Simulation summary

1. Zr3Cu2Zn (space group P4/mmm, No. 123): DFT (r2SCAN) size of the Zn NMR quadrupolar coupling CQ 0.379 MHz, max. NQR freq. (Zn) 0.114 MHz
2. Cs2Li2HfS4 (space group C2/m, No. 12): DFT (r2SCAN) size of the Li NMR quadrupolar coupling CQ 0.058 MHz, max. NQR freq. (Li) 0.030 MHz, EFG Vzz (Hf) -15.2 ×10²¹ V/m², ηQ(Hf) 0.62, size of the Hf NMR quadrupolar coupling CQ 1235 MHz, max. NQR freq. (Hf) 254 MHz
3. RbNpS2 (space group P63/mmc, No. 194): r2SCAN+rVV10 size of the S NMR quadrupolar coupling CQ 0.300 MHz, max. NQR freq. (S) 0.151 MHz
4. vanadium(IV) sulfide (space group Fmm2, No. 42): r2SCAN+rVV10 size of the S NMR quadrupolar coupling CQ 8.76 MHz, max. NQR freq. (S) 4.38 MHz
5. BaLa2FeS5 (space group I4/mcm, No. 140): DFT (r2SCAN) size of the La NMR quadrupolar coupling CQ 17.5 MHz, max. NQR freq. (La) 3.55 MHz, EFG Vzz (Fe) -2.94 ×10²¹ V/m², ηQ(Fe) 0.06
6. C12H12GdNaO12 (space group C2221, No. 20): r2SCAN+rVV10 size of the Gd NMR quadrupolar coupling CQ 225 MHz, max. NQR freq. (Gd) 125 MHz
7. Hf6TiIn (space group P4/mmm): DFT (r2SCAN) size of the In NMR quadrupolar coupling CQ 85.2 MHz, max. NQR freq. (In) 14.2 MHz
8. Mg2Ni3Ga2 (space group R-3m, No. 166): DFT (r2SCAN) size of the Ga NMR quadrupolar coupling CQ 33.2 MHz, max. NQR freq. (Ga) 16.6 MHz
9. In2GaI3 (space group Immm, No. 71): r2SCAN+rVV10 size of the Ga NMR quadrupolar coupling CQ 6.27 MHz, max. NQR freq. (Ga) 3.17 MHz
10. Zr2V3Fe (space group P63/mmc): DFT (r2SCAN) size of the V NMR quadrupolar coupling CQ 2.07 MHz, max. NQR freq. (V) 0.441 MHz, EFG Vzz (Fe) -0.45 ×10²¹ V/m², ηQ(Fe) 0.76
11. VMnGe (space group Pnma, No. 62): DFT (r2SCAN) size of the Mn NMR quadrupolar coupling CQ 15.6 MHz, max. NQR freq. (Mn) 4.58 MHz, EFG Vzz (Ge) 2.30 ×10²¹ V/m², ηQ(Ge) 0.07, size of the Ge NMR quadrupolar coupling CQ 10.9 MHz, max. NQR freq. (Ge) 1.81 MHz
12. LaRhIn (space group P-62m, No. 189): DFT (r2SCAN) size of the In NMR quadrupolar coupling CQ 71.0 MHz, max. NQR freq. (In) 11.8 MHz
13. NbRh3Al2 (space group P4/mmm): DFT (r2SCAN) size of the Al NMR quadrupolar coupling CQ 0.715 MHz, max. NQR freq. (Al) 0.214 MHz
14. K2SrZn2O4 (space group C2/m, No. 12): DFT (r2SCAN) size of the Sr NMR quadrupolar coupling CQ 67.8 MHz, max. NQR freq. (Sr) 11.1 MHz, EFG Vzz (Zn) -11.8 ×10²¹ V/m², ηQ(Zn) 0.28, size of the Zn NMR quadrupolar coupling CQ 34.7 MHz, max. NQR freq. (Zn) 10.3 MHz
15. NbV2Ga2 (space group P4/mbm, No. 127): DFT (r2SCAN) size of the V NMR quadrupolar coupling CQ 2.70 MHz, max. NQR freq. (V) 0.528 MHz, EFG Vzz (Ga) 4.58 ×10²¹ V/m², ηQ(Ga) 0.93, size of the Ga NMR quadrupolar coupling CQ 18.9 MHz, max. NQR freq. (Ga) 10.8 MHz
16. BaBi2O6 (space group P-31m, No. 162): DFT (r2SCAN) size of the Bi NMR quadrupolar coupling CQ 92.8 MHz, max. NQR freq. (Bi) 15.5 MHz, EFG Vzz (O) -10.1 ×10²¹ V/m², ηQ(O) 0.82, size of the O NMR quadrupolar coupling CQ 6.25 MHz, max. NQR freq. (O) 1.70 MHz
17. Ti2PdCuGa2 (space group P-6m2, No. 187): DFT (r2SCAN) size of the Pd NMR quadrupolar coupling CQ 121 MHz, max. NQR freq. (Pd) 36.3 MHz, EFG Vzz (Cu) 2.36 ×10²¹ V/m², ηQ(Cu) 0.00, size of the Cu NMR quadrupolar coupling CQ 12.5 MHz, max. NQR freq. (Cu) 6.27 MHz
18. HfCuIn (space group Cmcm, No. 63): DFT (r2SCAN) size of the Cu NMR quadrupolar coupling CQ 4.08 MHz, max. NQR freq. (Cu) 2.29 MHz, EFG Vzz (In) -9.32 ×10²¹ V/m², ηQ(In) 0.77, size of the In NMR quadrupolar coupling CQ 174 MHz, max. NQR freq. (In) 27.6 MHz
19. Ca2AlRuO6 (space group P4/mmm, No. 123): DFT (r2SCAN) size of the Al NMR quadrupolar coupling CQ 4.36 MHz, max. NQR freq. (Al) 1.31 MHz, EFG Vzz (Ru) 6.35 ×10²¹ V/m², ηQ(Ru) 0.00, size of the Ru NMR quadrupolar coupling CQ 70.7 MHz, max. NQR freq. (Ru) 21.2 MHz
20. BiCuO2 (space group R-3m, No. 166): DFT (r2SCAN) size of the Cu NMR quadrupolar coupling CQ 49.3 MHz, max. NQR freq. (Cu) 24.6 MHz, EFG Vzz (O) 2.07 ×10²¹ V/m², ηQ(O) 0.00, size of the O NMR quadrupolar coupling CQ 1.28 MHz, max. NQR freq. (O) 0.384 MHz
21. CaSbF5 (space group C2/c): DFT (r2SCAN) size of the Sb NMR quadrupolar coupling CQ 342 MHz, max. NQR freq. (Sb) 95.6 MHz
22. BaPtGeO6 (space group P312, No. 149): DFT (r2SCAN) size of the Ge NMR quadrupolar coupling CQ 8.15 MHz, max. NQR freq. (Ge) 1.36 MHz, EFG Vzz (O) 9.60 ×10²¹ V/m², ηQ(O) 0.39, size of the O NMR quadrupolar coupling CQ 5.94 MHz, max. NQR freq. (O) 1.73 MHz
23. SrCrRuP2 (space group I-4m2, No. 119): DFT (r2SCAN) size of the Cr NMR quadrupolar coupling CQ 12.2 MHz, max. NQR freq. (Cr) 6.09 MHz, EFG Vzz (Ru) 3.88 ×10²¹ V/m², ηQ(Ru) 0.00, size of the Ru NMR quadrupolar coupling CQ 43.2 MHz, max. NQR freq. (Ru) 12.9 MHz
24. HfRuRhZn (space group Pmmm): DFT (r2SCAN) size of the Ru NMR quadrupolar coupling CQ 82.2 MHz, max. NQR freq. (Ru) 24.6 MHz, EFG Vzz (Rh) -8.10 ×10²¹ V/m², ηQ(Rh) 0.16, EFG Vzz (Zn) 1.10 ×10²¹ V/m², ηQ(Zn) 0.89